DFT results

At the r²SCAN+U level, Ni2K2O3 (I2_13, #199) shows a magnetic moment of 0.00 μB per atom.
At the DFT (r2SCAN) level, MoW2ZrScC5 (Pm, #6) shows a magnetic moment of 0.00 μB per atom.
According to DFT (r2SCAN), Bi6Ti2Hf7 (P-3c1, #165) has a magnetic moment of 0.00 μB per atom.
At the DFT (r2SCAN) level, beta-lithium orthovanadate shows a magnetic moment of 0.00 μB per atom.
At the r²SCAN+D4 level, Nb9HfC2P7SBr (R3m, #160) shows a magnetic moment of 0.00 μB per atom.
According to DFT (r2SCAN), RhAlF6 (Imma, #74) has a magnetic moment of 0.00 μB per atom.
According to r²SCAN+rVV10, WNbCsO5F2 (P1, #1) has a magnetic moment of 0.00 μB per atom.
According to DFT (PBEsol), ScGe3 (Cmcm, #63) has a magnetic moment of 0.00 μB per atom.
According to DFT (r2SCAN), Ta3Ti13KC11O8 (P3m1, #156) has a magnetic moment of 0.00 μB per atom.
At the r²SCAN+rVV10 level, HgOS (R-3m, #166) shows a magnetic moment of 0.00 μB per atom.
At the HSEsol level, Ga2Cu2Li4Cs4Se5S3 (C2, #5) shows a magnetic moment of 0.00 μB per atom.
According to r²SCAN+rVV10, CdCl2 (Pnnm) has a magnetic moment of 0.00 μB per atom.
According to DFT (r2SCAN), Nb5BiO15 (P-1, #2) has a magnetic moment of 0.00 μB per atom.
According to DFT (r2SCAN), Rh2Ge3O9 (C2/c) has a magnetic moment of 0.00 μB per atom.
At the DFT (r2SCAN) level, LaAgTi2O6 (R32) shows a magnetic moment of 0.00 μB per atom.
According to r²SCAN+rVV10, Mg6SbAsN2 (P4/mmm, #123) has a magnetic moment of 0.00 μB per atom.
At the DFT (r2SCAN) level, Cu2Y (P6/mmm, #191) shows a magnetic moment of 0.00 μB per atom.
At the DFT (r2SCAN) level, Au2Mo2CO2 (P-3m1, #164) shows a magnetic moment of 0.00 μB per atom.
At the DFT (r2SCAN) level, NaW2O5(AsO4) (P212121) shows a magnetic moment of 0.00 μB per atom.
According to DFT (r2SCAN), SnGe7Si2 (P21) has a magnetic moment of 0.00 μB per atom.
At the r²SCAN+U level, Ba4Cu3O9C (Imm2, #44) shows a magnetic moment of 0.00 μB per atom.
According to DFT (r2SCAN), Zr2ULi6N6 (P-31m, #162) has a magnetic moment of 0.00 μB per atom.
According to HSEsol, Sn8TlLi6Br24 (C2, #5) has a magnetic moment of 0.00 μB per atom.
At the hybrid DFT (HSE06) level, GaGe2P (Pmm2, #25) shows a magnetic moment of 0.00 μB per atom.